crystal, symmetry, theory, remark, wavenumber of the most intense Raman band in the 120–400 cm⁻¹ region [1/cm]
CsSb2F7, C2/c, r2SCAN+rVV10, with a line 96% as strong at 308 cm⁻¹, 127
Ca2Hf7O16, R-3, r2SCAN, with a line 94% as strong at 298 cm⁻¹, 283
natroxalate (Na2C2O4), -, r2SCAN+rVV10, with a line 88% as strong at 128 cm⁻¹, 147
Zn(N3)2, P21/c, r2SCAN+rVV10, with a line 84% as strong at 134 cm⁻¹, 146